DFT results

OFR2 run on (0001)-oriented La₂Pd₆P surface (R3̄m), 17.0 Å thick film (remark: doubtful: it includes the strain energy of another functional's geometry) finished: surface energy = 1.06 J/m2
DFT (LDA) run on Cu₈Sn₃ (C2/m) finished: density of states within about 0.4 eV of the Fermi level = 0.300 states/eV per atom
PET-OMAD-S (machine-learned potential) run on Y₄Ag₂InGa (R3̄m) finished: shear modulus (Hill average) = 27.16 GPa, Young's modulus (Hill average) = 71.55 GPa, elastic constant C11 = 106.2 GPa, elastic constant C12 = 51.42 GPa, elastic constant C13 = 37.93 GPa, elastic constant C33 = 120.3 GPa
HSE12 run on (001)-oriented RhAsP surface (P2₁), 13.7 Å thick film (remark: doubtful: it includes the strain energy of another functional's geometry) finished: surface energy = 1.32 J/m2